HISS predicts that a silicon vacancy with 4 added hydrogen atoms near the interface of Si3N4 on silicon(001) (1.2 Å deep in Si, measured from interface 1) (remark: one site in one model; the defect moves or rebonds away from this site; includes a wider rearrangement of the stack; a nearby site is lower; a lower state of another sort isn't counted; its depth differs with its charge; not checked against measurements) has a binding energy of 4 H relative to free atoms (positive = bound), in charge state +2 before and after of 12.41 eV.

r2SCAN meta-GGA gives a Si vacancy with added 4 H near the interface of SiO2 on 4H-SiC(11-20) (2.3 Å deep in the 4H-SiC, measured from interface 1) (remark: one site in one model; the defect moves or rebonds away from this site; a broken-symmetry spin state; not checked against measurements) a binding energy of 4 H relative to free atoms (positive = bound), in charge state 0 before and after of 15.05 eV.

r2SCAN meta-GGA gives a Si vacancy with added 4 H near the interface of Si4O5N2 on Si(001) (1.0 Å into the Si from interface 1) (remark: one site in one model; the defect moves or rebonds away from this site; not checked against measurements) a binding energy of 4 H relative to free atoms (positive = bound), in charge state +1 before and after of 10.51 eV.

HSE06 hybrid DFT predicts that the near-interface V_Si-4H complex at SiO2 on Si0.75Ge0.25(110) coherently strained to Si (in the Si0.75Ge0.25, 2.9 Å away from interface 1) (remark: one site in one model; not checked against measurements) has an Eb(4 H), free-atom reference, positive if bound, EF at EC(Si0.75Ge0.25) of 10.28 eV.